First-principles data

Zn2SSe in R-3m by rev-vdW-DF2 → volume 17.9 Å³/atom
trigonal Ba₂O₉Sn₃Sr in P-3m1, #164 by SevenNet-l3i5 (machine-learned potential) (remark: without LO-TO splitting) → top optical phonon 709 cm-1
hexagonal S₈VW₃ in P-6m2, #187, (0001) biaxial strain, ε∥ = -2.25%, ε⊥ = 0 by PBE+D3(BJ) → density of states within about 0.4 eV of the Fermi level 0.178 states/eV per atom, spin polarisation near the Fermi level -15.13 %, largest spin moment on one atom 0.611 μB, energy relative to the unstrained cell 16.90 meV/atom, mean in-plane stress, positive in tension -7.110 GPa
tetragonal AlC₂Ti₆Zn in P4/mmm, #123 by GGA-PBEsol → lowest optical phonon at the zone centre (negative if imaginary) 144.2 cm⁻¹
trigonal LuO₃Y in P3m1, #156, -1% equibiaxial strain in (11-20) by PET-MAD-S 1.6 (machine-learned potential) → volume 13.0 Å³/atom
SnSiO4 in Cmmm by GW (G0W0 from PBE) → calculated band gap 4.14 eV
C15 Al₂Ca, external pressure of 0.5 GPa by vdW-DF-cx → density of states within about 0.2 eV of the Fermi level 0.470 states/eV per atom
3R-NbSe₂ in R3m, #160 by PBE+D3(BJ) → lattice constant a 3.416 Å, lattice constant c 18.57 Å, density 6.658 g/cm³, mean distance to the nearest neighbour 2.590 Å, shortest distance from Nb to its first shell of neighbours 2.588 Å, longest distance from Nb to its first shell of neighbours 2.595 Å; vs measured: a = 3.45, c = 18.88 Å (3R, phase reported at Nb excess x about 0.11); NbSe2 (P63/mmc): density = 6480 kg/m³, or 6.48 g/cm³